First-principles data

formula  space group  system  functional  remark  result
TaVMoC2  R3m  (11-20) surface, 7.6 Å film  GGA-PBEsol  -  specific surface energy 3.4 J m-2
CrPt12Pd3 intermetallic  P4/mmm  Fe_Pt defect (site 2 of 5), 8.33% Fe-doped  PBEsol+DMFT  -  largest long-lived d-shell local moment in the paramagnetic state 3.267 Bohr magnetons; largest equal-time local magnetic moment of any d shell 3.565 Bohr magnetons
Ga2Te2Se  Cc  -  r²SCAN  -  electron band mass 0.30 m_e
PuOBr  P4/nmm  -  HSE06  -  highest spin moment of any atom 4.336 Bohr magnetons
HfZrBi intermetallic  I4mm  (110) facet, 10.6 Å thin film  r2SCAN+SOC  -  specific surface energy 1.3 J m-2
ZrNbSi (zirconium niobium silicide)  Pnma  (010) facet, 7.2 Å thin film  MS-PBEl  -  electronic density of states near the Fermi level (within about 0.2 eV) 0.767 states/eV per atom
WMoPtAl9 intermetallic  P312  Sn_Al defect (site 4 of 4), substituted fraction x = 1/27  r2SCAN+rVV10  doubtful: it includes the strain energy of another functional's geometry  substitution energy 1.2 eV
Rb2In2As2O (010) surface  C2/m  10.7 Å thin film  HSEsol  -  electron affinity 3.0 eV
Co5Pd intermetallic  P-3m1  (10-10) facet, 8.8 Å thin film  optPBE-vdW  -  calculated band-gap energy 0.0 eV
TiSnPtS6  R3  sheet, 4 layers  LDA  -  energy of cleavage 0.3 J m-2
Ru3Ni intermetallic  P-6m2  (11-20) facet, 4.0 Å thin film  HISS  doubtful: it includes the strain energy of another functional's geometry  specific surface energy 3.1 J m-2
CoNi4Cu5  C2/m  (100) surface, 6.2 Å film  r²SCAN  -  mean nearest-neighbour distance 2.398 Å; distance between the top and bottom atomic planes of the slab 4.898 Å; shortest nearest-neighbor distance 2.325 Å
Co3Ni3Cu intermetallic  P63/m  -  r²SCAN  -  magnetization M 1.1 μB per atom
Fe3Se4  R-3  -  PBEsol+DMFT  -  largest long-lived d-shell local moment in the paramagnetic state 0.892 Bohr magnetons; largest equal-time local magnetic moment of any d shell 1.945 Bohr magnetons
NbW2Mo3Co7 intermetallic  R3m  -  GGA-PBEsol  -  electronic density of states near the Fermi level (within about 0.4 eV) 1.166 states/eV per atom; spin polarization P close to the Fermi level -4.89 %; highest spin moment of any atom 0.903 Bohr magnetons
Cd3In2GeO8  Cm  -  TASK  -  calculated largest spacing between adjacent energy levels near the Fermi level 1.657 eV; calculated E_LUMO − E_HOMO 1.657 eV
Ti  C2/m  Sc_Ti defect (site 1 of 2), substituted fraction x = 1/36  optB88-vdW  doubtful: it includes the strain energy of another functional's geometry  substitution energy 0.3 eV
MnFe2PtNi2 intermetallic  P4mm  (110) facet, 7.4 Å thin film  GGA-PBEsol  not the ground state  electronic density of states near the Fermi level (within about 0.2 eV) 0.964 states/eV per atom; spin polarization P close to the Fermi level -50.30 %; highest spin moment of any atom 4.005 Bohr magnetons
BaCuBi intermetallic  I41md  (110) facet, 8.3 Å thin film  HSE06  -  ionization energy 3.7 eV
MgAu2AgAl2 intermetallic  P-3m1  (11-20) facet, 9.0 Å thin film  LDA  -  work function 4.8 eV
LaYAgAl intermetallic  P4mm  (110) facet, 7.6 Å thin film  LDA  doubtful: it includes the strain energy of another functional's geometry  specific surface energy 1.1 J m-2
Pd3Te2  Ibam  (010) surface, 10.9 Å film  r²SCAN  -  work function 4.7 eV
Y6Rh5Cu  Cmmm  -  HISS  -  calculated band-gap energy 0.0 eV
AlIn2GaPAs3  Cm  -  PET-MAD-S 1.6+D3(BJ) (machine-learned potential)  -  volume per atom 25 Å³ per atom